First-principles data

Within r2SCAN with HSE06 band edges, a vacant fluorine site (VF) in RbSbBrF$_{3}$ in #2 (2i site at (0.22, 0.26, 0.7), under the growth conditions most favorable for the defect) is found to have a charge-state +1 formation energy (E$_{F}$ at the VB maximum) of -1.35 eV, a charge-state 0 formation energy (E$_{F}$ at the VB maximum) of 1.28 eV and a charge-state -1 formation energy (E$_{F}$ at the VB maximum) of 4.24 eV.
VTbB$_{4}$(010) surface in #55 (2 B termination above Tb) was studied in r²SCAN, where its mean of the two principal surface stresses (tension positive) equals -0.4 N/m.